Calculated properties

HSE06 on r2SCAN geometries predicts that an O atom (bonded to 2 Ga and 2 Zn; 2.93 Å from the defect) at interstitial H (charge -1; as H on metal; nearest metals Zn at 1.8 Å, In at 1.8 Å, In at 2.7 Å, Zn at 3.3 Å and Zn at 3.3 Å) in amorphous In-Ga-Zn-O (In:Ga:Zn = 3:2:1) (remark: such values missed their lab check; a learned potential made the glass; usually not the lowest form at this charge) has a quadrupole coupling C_Q of ¹⁷O of 4.07 MHz.
RPBE//r2SCAN+rVV10 predicts that the reaction Al* + 3 F* + 2 PMe3(g) → Al vacancy + AlF3(PMe3)2(g) at a top Al atom (originally bonded to 5 F) on α-AlF₃(112̄0) (in-plane supercell area: 1.39 nm2) (remark: not checked against measurements) has an overall reaction energy per atom removed of 0.63 eV.
hybrid DFT (HSE06) gives an Al_Hf-Al_Hf pair in m-HfO₂ (charge -1, spin 1/2, about C1 symmetry, nucleus: O with 1 Al at 1.85 Å and 2 Hf at 2.17 to 2.20 Å, 2.38 Å from the atom with the most spin) (remark: this charge is never the stable one) a net p spin on the atom (in its PAW sphere) of 0.164 electrons.
binary-encounter-Bethe (BEB) theory on G0W0 levels//ωB97X-D3(BJ) predicts that gaseous SO2Br2 (name: dibromodioxosulfur) (remark: not checked against measurements) has a total electron-impact ionization cross section at 12 eV of 0.115 Å², a total electron-impact ionization cross section at 15 eV of 1.60 Å², a total electron-impact ionization cross section at 20 eV of 4.48 Å², a total electron-impact ionization cross section at 30 eV of 8.68 Å², a total electron-impact ionization cross section at 50 eV of 12.3 Å² and a total electron-impact ionization cross section at 70 eV of 13.1 Å².
PBEsol on HSE06 geometries predicts that Au on Si's site next to interstitial Na in diamond cubic Si in Fd-3m (charge -1, spin 1/2, about C1 symmetry, nucleus: Si with 4 Si at 2.36 to 2.37 Å, 3.84 Å from the atom with the most spin) has a net spin on the atom (in its Voronoi cell) of 0.031 electrons.
HSE06-D3(BJ) on r2SCAN+rVV10 geometries predicts that an isolated P atom on unsupported monolayer WS₂ (1H phase) with one upper-surface S vacancy (remark: r2SCAN+rVV10 missed the one such barrier measured; bonds of the sheet break open; new bonds form within the sheet; a lower path may be missing; the atom probably desorbs more easily than it passes; partly strain, at r2SCAN+rVV10's lattice constant) has a barrier to pass through the sheet from where it lands (from above) of 6.66 eV and a barrier to pass through the sheet from where it lands (from below) of 2.41 eV.
DD-PBE0 on HSE06 geometries gives a Nᵢ-Y_Al pair in wurtzite AlN (charge +1, spin 1, about C1 symmetry, nucleus: Al with 5 N at 1.85 to 2.30 Å, 2.3 Å from the atom with the most spin) a quadrupole coupling eQVzz/h of ²⁷Al of 17.4 MHz and a net spin on the atom (in its Voronoi cell) of 0.020 electrons.
optB86b-vdW on r2SCAN geometries predicts that vacancy-mediated migration of tantalum in TiSi₂ in Cmcm, orthorhombic (replacing titanium, paired with a titanium vacancy, axes a < c < b, rich limits from the pure elements or spontaneous vacancy formation, competing compounds not considered) (remark: the same calculation in r2SCAN missed its lab check; an upper bound; diffusion in real samples may be far faster) has an activation energy of diffusion with equilibrium vacancies (Ti-rich) of 7.95 eV and an activation energy of diffusion with equilibrium vacancies (Si-rich) of 6.26 eV.
hybrid DFT (HSE06) predicts that a N3≡Ga• dangling bond near the Si₃N₄/GaN(11̄00) interface (d = 0.6 Å into GaN, interface 1, EF at VBM of GaN, referenced to H₂ molecules) (remark: one site in one model; not checked against measurements) has a formation energy from the H-passivated site (charge +1) of -2.32 eV, a formation energy from the H-passivated site (charge 0) of 0.74 eV and a formation energy from the H-passivated site (charge -1) of 4.33 eV.
PBEsol ΔSCF on r2SCAN geometries predicts that P on In's site next to P on In's site in zinc-blende InP in F-43m (charge 0, atom: P with 3 In at 2.52 to 2.53 Å, 2.2 Å from the defect) (remark: such values missed their lab check, which had only other elements; one k-point can split like atoms by about 0.3 eV) has a core-level P 2p binding-energy shift (relative to the perfect crystal) of -0.52 eV.
rev-vdW-DF2 predicts that Si₃H₈ on tetragonal MoSi₂(112), Si-terminated, precovered with C₆H₆ (1.8 nm⁻²) (periodic surface cell of 1.65 square nanometres) has a longest Si-H bond length within the adsorbate of 1.50 Å and a longest Si-Si bond length within the adsorbate of 2.35 Å.
DFT (r2SCAN) gives AlN:Si (P6₃mc) with [Si] = 6.7×10²⁰ cm⁻³ (1.39% of Al sites) (neutral dopant array, unrelaxed cell (undoped r2SCAN lattice), site symmetry m, SOC off) (remark: not checked against measurements; another form is close in energy, and other methods may prefer it; other states lie between the host-like edges) a calculated gap between the doped cell's filled and empty bands (at the sampled k-points) of 0.678 eV.